First-principles data

formula	space group	functional	lattice constant a [Å]	lattice constant b [Å]	lattice constant c [Å]	β of the conventional cell [°]
potassium lanthanum vanadium oxide (K2LaV2O7)	P2_1/m	PBE+U	5.523	5.515	11.01	104.5